First-principles data

compound; space group; system; functional; remark; result
Ru(101̄1) slab with a single F-for-Ru substitution at 4.4 Å depth; -; -; RPBE on rescaled rev-vdW-DF2 geometries; the same calculation in rev-vdW-DF2 missed its lab check on pure metals; substitution energy of F for Ru (F referenced to gas-phase HF minus ½ H₂, Ru to solid Ru) 4.68 eV
Pd(111) (clean surface); -; "F atom (bonded to C; one of 6 alike) of intact adsorbed hexafluoroacetylacetone (enol), adsorbate coverage of 0.95 per nm²"; r2SCAN ΔSCF on r2SCAN+rVV10 geometries; its lab check passed, but had no case like this; EB(F 1s) (EF = 0, calibrated to one experimental line) 687.07 eV
a Ti vacancy in a stack of amorphous ZrO2 between TiN(001) electrodes with 5.2 more O per nm²; -; in the electrode's outer plane at interface 1, at a site bonded to 5 N + 1 O, 8.6×10¹³ per cm²; r²SCAN; "one site in one model; includes another atom's leaving its site; includes a wider rearrangement of the stack; not checked against measurements"; formation energy (EF = electrode Fermi level, μ_Ti from hcp Ti) 4.59 eV
clean GaP(110); -; reaction As2(g) → As2* (adsorption of a growth species), 1.25 nm² cell; r2SCAN+rVV10; -; "shortest bond from the adsorbed As to the surface's P 2.37 Å; shortest bond from the adsorbed As to the surface's Ga 2.48 Å"
β-Si3N4(0001) with 6.0 F and 6.0 NH per nm²; -; ligand transfer F* + AlCl(CH3)2 → CH3* + AlFCl(CH3), which hands CH3 to a top Si atom (originally bonded to 3 N and 1 F), 1.50 nm² cell; transition-state theory on RPBE//r2SCAN+rVV10; "r2SCAN+rVV10 missed its lab check on barriers; a higher saddle may lie on the way"; "log10 r (r in s⁻¹ per free site) from the gas phase at 1 Torr, 150 °C -27.5; log10 r (r in s⁻¹ per free site) from the gas phase at 1 Torr, 250 °C -22.5; log10 r (r in s⁻¹ per free site) from the gas phase at 1 Torr, 350 °C -19.0"
surface step Si₂H₆* + F* → SiH₃SiH₂* + HF* on the Si-terminated (112) surface of tetragonal MoSi₂ with 14.5 pre-adsorbed F per nm²; -; periodic surface cell of 1.24 square nanometres; optB88-vdW//rev-vdW-DF2; "the same calculation in rev-vdW-DF2 missed its lab check on clean surfaces' barriers; the surface itself rearranges; the layer rearranges into a lower form than its reference; the layer has a lower arrangement that the search missed; the barrier may be too high, as the path starts above the reactants' lowest state; the layer rearranges into a higher form than its reference, and a lower one may exist; may include a further rebuilding of the surface"; Ea relative to separately adsorbed reactants 2.93 eV
wet-etch step in which aqueous HF₂⁻ breaks the Si-O bond of the SiO₂ cluster model Si(OH)₂F-OSi(OH)₃; -; 6 additional explicit water molecules, 1 M etchant, associative mechanism; ωB97M-V/SMD//B3LYP-D4; this method missed its lab check; "gas-phase electronic contribution to the activation free energy at 25 °C 41.3 kJ mol⁻¹; implicit-solvent correction to the activation free energy at 25 °C -11.4 kJ mol⁻¹; contribution of the zero-point energy change to the free energy of activation at 25 °C 2.4 kJ mol⁻¹; thermal enthalpy correction to ΔG‡ (excluding ZPE) at 25 °C -1.6 kJ mol⁻¹; entropic component of the activation free energy (−TΔS, 25 °C) 4.0 kJ mol⁻¹"
In₂O₃ in the amorphous phase; -; "O atom (neighbours In at 2.09 Å (which has 6 O), In at 2.12 Å (6 O), In at 2.19 Å (5 O); 3.82 Å from the defect) at interstitial H (charge -1; as H on metal; nearest metals In at 1.9 Å, In at 2.1 Å, In at 2.9 Å, In at 3.3 Å and In at 3.4 Å)"; HSE06 on r2SCAN geometries; "such values missed their lab check; a learned potential made the glass; usually not the lowest form at this charge"; "¹⁷O quadrupole coupling constant (C_Q) 4.25 MHz; η (EFG) 0.58"
interstitial-type O defect near the boundary of non-crystalline HfO₂ on non-crystalline SiO₂; -; in a-HfO₂, 2.1 Å from interface 2, bonded to 1 Hf + 1 Si for q = 0 and 2 Hf + 1 Si for q = -2; r²SCAN; "one site in one model; a metastable level in HSE06; its depth differs with its charge; the same calculation in HSE06 missed its lab check"; ε(-1/-2) − E_VBM, a-HfO₂ 0.93 eV
single-layer α-In₂Se₃-structured Al₂SeTe₂ with atomic planes Te/Al/Se/Al/Te from the bottom up; -; in a form with both metals fourfold, on the polar form's lattice; r²SCAN; not checked against measurements; energy relative to the polar form 86.97 meV per 5-atom cell
reaction SiH₃CH₃* → SiH₂CH₃* + H* on Ni-terminated δ-Ni₂Si(100) (axes b < a < c) precovered with 5.7 Cl per nm²; -; periodic surface cell of 1.05 square nanometres; RPBE//rev-vdW-DF2; the saddle is mainly another motion than the bond's breaking; "barrier height from the adsorbed reactant to the transition state 0.51 eV; ETS − E(gas-phase reactant) -0.02 eV; transition-state energy relative to that on the clean surface, both referenced to the gas phase 0.85 eV"
AlH dissociation step on Al-terminated NiAl(100) (AlH(a) → Al(a) + H(a)); -; -; optB88-vdW//rev-vdW-DF2; this method puts whole depositions too far uphill; ΔE of reaction with adsorbates at infinite separation -0.27 eV
zinc(II) oxide (ZnO); -; Cu(Zn)–Li(Zn) center, charge -1, spin 1/2, about Cs symmetry, nucleus: O with 1 Cu at 1.86 Å, 2 Zn at 1.94 Å and 1 Li at 2.03 Å, 1.86 Å from the atom with the most spin; r2SCAN on HSE06 geometries; in a test radical the isotropic part was over 25% off the all-electron value; "isotropic hyperfine interaction with the oxygen-17 nucleus -39.3 MHz; A_dip(¹⁷O) (A∥ = A_iso + 2A_dip) -25.9 MHz"
amorphous In-Zn oxide (In:Zn = 1:1); -; "In atom (bonded to 6 O; 2.93 Å from the defect) at interstitial H (charge -1; as H on metal; nearest metals Zn at 1.6 Å, Zn at 1.6 Å, In at 2.9 Å, In at 2.9 Å and In at 3.2 Å)"; HSE06 on r2SCAN geometries; "such values missed their lab check, which had only other elements; a learned potential made the glass; usually not the lowest form at this charge; includes a lasting rearrangement of the glass; the sign means little, as η is near 1"; ¹¹⁵In quadrupole coupling C_Q (eQV_zz/h) 209 MHz
trigonal tungsten semicarbide (W₂C); P3̄1m; magnesium diffusion via vacancies, substitutional on the W site, paired with a W vacancy, chemical potentials limited by the elemental phases or spontaneous vacancy formation, competing compounds neglected; RPBE on r2SCAN geometries; "the same calculation in r2SCAN missed its lab check; diffusion in real samples may be far faster"; "activation energy of diffusion with equilibrium vacancies, W-rich 4.50 eV; activation energy of diffusion with equilibrium vacancies, C-rich 4.45 eV"
clean TiC(100) surface with an adsorbed In_4 cluster; -; adsorbed without reacting with the surface; r2SCAN+rVV10; this method missed its lab check; flat-lying to heaped or upright conversion energy 0.88 eV
amorphous Ga-Zn oxide (Ga:Zn = 1:1); -; random O atom, defect-free; LAK with a full core hole on r2SCAN geometries; "such values missed their lab check; a learned potential made the glass"; "5-site average of the K-shell photoabsorption threshold Eth of O in 3-fold Ga coordination (0.25 Mb crossing, 1 eV smearing, calibrated to the experimental ZnO peak position) 532.72 eV; O K-edge absorption onset averaged over the 12 sites bonded to 1 Ga and 2 Zn (0.25 Mb threshold, 1 eV broadening, calibrated to the measured ZnO peak) 532.11 eV; O K-edge absorption onset averaged over the 12 sites bonded to 1 Ga and 3 Zn (0.25 Mb threshold, 1 eV broadening, calibrated to the measured ZnO peak) 532.35 eV; 64-site mean of the normalised first moment M1/M0 of the O K-edge XAS (528–548 eV integration window, 1 eV broadening, calibrated against the measured ZnO peak) 538.66 eV; min E_centroid across 64 sites for O K-edge XAS (528–548 eV, 1 eV broadening, calibrated on the measured ZnO peak) 538.15 eV; center of gravity of the O K-edge absorption spectrum between 528 and 548 eV (broadened by 1 eV, calibrated against the measured peak of ZnO, highest of 64 sites) 539.24 eV"
product complex of the gas-phase protolysis Sc(Me-amd)Cp2 + HCl → Sc(Me-amd)CpCl + CpH; -; "singlet; Me-amd: N,N'-dimethylacetamidinate"; PW6B95-D3(BJ)//ωB97X-D3(BJ); not checked against measurements; relative enthalpy at 298 K (vs. separated reactants) -53.3 kJ mol⁻¹
CH4 adsorbed on GaN(10-10), with one F on each top Ga and one H on each top N; -; coverage 1.01 per nm², intact; ωB97M-V//r2SCAN+rVV10; not checked against measurements; adsorption energy, negative when adsorption is favourable -0.25 eV
normal Hf-O bond near the interface of a-HfO₂ on a WSe₂ monolayer; -; 2.4 Å into the amorphous HfO2 from interface 1, total charge 0, reaction: Hf-O + HF → Hf-F + H-O; r2SCAN+rVV10; "one path at one site in one model; not checked against measurements"; "relative energy of the initial state (zero: separated neutral site and HF gas molecule) -0.75 eV; transition-state energy, ETS, with the bare neutral site and HF in the gas phase as the energy zero 0.31 eV; relative energy of the final state (zero: separated neutral site and HF gas molecule) -1.10 eV"
bare tetragonal SrTiO3(001), SrO-ended; -; ordered monolayer of the alcohol C18H38O (R-OH → RO* + H*, R = octadecyl, H* on a surface anion), coverage 4.95 molecules nm⁻², 3 per surface cell; BEEF-vdW on rev-vdW-DF2 geometries; "this kind of calculation missed its lab check; such changes were mostly too negative"; change in work function after coating, taken as the vacuum-level step with band bending neglected 1.93 eV
tetragonal niobium trialuminide (NbAl₃); I4/mmm; D0_22, uniaxial-stress compression along [100], lateral stresses relaxed to zero; r²SCAN; "not checked against measurements; in r2SCAN an instability sets in before the peak"; "first-peak true compressive stress of the perfect crystal 24.0 GPa; compressive engineering strain at peak stress 12 %; normalised ideal strength σid/E 0.107"
the reaction Ti(CH3CH(CH3)O)4* → Ti(CH3CH(CH3)O)3* + CH3CH(CH3)O* on Si-terminated C54-TiSi2(111) precovered with 7.7 Cl per nm²; -; 1.82 nm² cell; harmonic transition-state theory on rev-vdW-DF2; "this method missed its lab check on clean surfaces' barriers; the surface itself rearranges; an adsorbed state may be short-lived; the layer rearranges into a higher form than its reference, and a lower one may exist; may include a further rebuilding of the surface; may be too fast, as any rise to the separated fragments isn't counted"; "log10(kf/s⁻¹) at 200 °C -1.9; log10(kf/s⁻¹) at 300 °C -0.3; log10(kf/s⁻¹) at 400 °C 0.8"
reaction Mo(acac)3* → Mo(CH₃C(O)CC(CH₃)O)(acac)2* + H* on Mo(110) predosed with 4.6 CH₃ per nm²; -; 1.75 nm² cell, acac: acetylacetonate; harmonic transition-state theory on r2SCAN+rVV10//rev-vdW-DF2; "the same calculation in rev-vdW-DF2 missed its lab check on clean surfaces' barriers; any barrier to entering the layer is left out; may be too fast, as any rise to the separated fragments isn't counted"; log10 γ (reaction probability per gas-phase collision with the surface, no blocking by the layer, 300 °C) 0.0
surface reaction Co(CO)₄(ads) → Co(CO)₃(ads) + CO(ads) on Al/Co-terminated CoAl(110) with preadsorbed Co at a coverage of 17.6 nm⁻²; -; periodic surface cell of 0.91 square nanometres; harmonic transition-state theory on optB88-vdW//rev-vdW-DF2; "the same calculation in rev-vdW-DF2 missed its lab check on clean surfaces' barriers; an adsorbed state may be short-lived; it may split as it lands; may be too fast, as any rise to the separated fragments isn't counted"; "log10(kf/s⁻¹) at 200 °C 9.5; log10(kf/s⁻¹) at 300 °C 10.1; log10(kf/s⁻¹) at 400 °C 10.5"
otherwise H-passivated diamond(001)-2×1; -; reaction Br* + H* → HBr(g) (recombinative desorption) at the two atoms of one dimer (C-Br and C-H), 1.01 nm² simulation cell; ωB97M-V//r2SCAN+rVV10; "not checked against measurements; the surface rearranged as it relaxed"; energy of reaction to the separated products 3.36 eV
Pca2_1 ZrO₂ (100) slab in vacuum (6 cation layers); -; clean 1×2 slab, polar direction c, 1 V_O and 2 substitutional Dy on Zr sites per 51 Å² cell, dopants in cation layer 1 (surface); r2SCAN on r2SCAN+rVV10 geometries; "not checked against measurements; the doped film is only metastable"; "Dy solution energy with bixbyite Dy₂O₃ as the Dy source and monoclinic ZrO₂ as the sink 0.277 eV per Dy; vacuum-level step change ΔΔE_vac (doped minus undoped, dopant side minus opposite side) -1.04 eV"
phosphorus-doped γ-InSe, R3m, with P substituting for 6.25% of the Se atoms (1.1×10²¹ /cm³); -; bulk layered crystal, periodic neutral dopants, site beside 3 In (lower half of its layer, along z), undoped r2SCAN+rVV10 lattice, site symmetry 3m, no SOC; r2SCAN on r2SCAN+rVV10 geometries; "the same calculation in HSE06 missed its lab check; another form is close in energy, and other methods may prefer it"; "calculated Eg(charged) − Eg(neutral) for the undoped host with as many holes in jellium 0.034 eV; absorption-edge upshift ΔE (undoped host + jellium, same hole concentration p) 0.919 eV; optical effective mass of the undoped host with the same number of holes in a jellium background 0.675 m_e; unscreened plasma energy Ep of the host crystal with the same hole density compensated by jellium instead of dopant ions 1.47 eV"
pristine (110) surface of rutile SnO₂; -; ordered monolayer of the phosphonic acid C6H7O3P (R-PO(OH)2 → RPO3H* + H*, R = phenyl, H* on a surface anion); optB88-vdW on rev-vdW-DF2 geometries; "not checked against measurements; sensitive to the slab's thickness; a small difference, which magnifies errors; at one density or more, not every molecule is bonded to the surface; at one density or more, protons moved, so the layer isn't quite the equation's product; at one density or more, a proton has passed between the heads, so the equation gives their average form"; energy change per molecule added on taking the packing density from 3.11 to 4.66 per nm² (negative if energy is released) -1.5 eV
amorphous oxide of In and Ga in the atomic ratio 2:1; -; "Ga atom (neighbours O at 1.83, 1.84 and 1.86 Å; H at 1.61 Å; nearest metal Ga at 3.06 Å; 1.61 Å from the defect) at an O vacancy holding two H (charge +2; as one H on metal and a hydroxyl; the missing O was bonded to 2 In and 2 Ga; nearest metals Ga at 1.8 Å, Ga at 1.9 Å, In at 2.7 Å, In at 3.2 Å and Ga at 3.5 Å)"; r²SCAN; "not checked against measurements; a learned potential made the glass; includes a lasting rearrangement of the glass; without the cell's charged background, about 0.2 eV higher per unit of positive charge; with the core hole its sign may differ"; "initial-state Ga 1s binding energy relative to the average for gallium in the defect-free film 0.70 eV; Ga 1s binding energy shift without final-state effects, relative to the same atom in the absence of the defect 0.20 eV"
2H-MoS2; P63/mmc; N on S's site, net spin 1 μB at charge 0 and 0 μB at charge -1; HSE06; -; "charge-state transition level (−/0) referenced to the VBM 0.24 eV; charge-state transition level (−/0) under the CBM 1.10 eV"
BaTiO₃/BaZrO₃ superlattice (perovskite structure, (110) orientation); -; cation planes per layer: 1 and 1 alternating, stress: 0, space group: P4mm, axes: pseudocubic, a ≤ b; LDA; the same calculation in PBEsol on the r2SCAN+rVV10 structure missed its lab check; "electronic dielectric constant along a 5.50; high-frequency dielectric constant along b 5.50; clamped-ion dielectric constant in the c direction 5.12"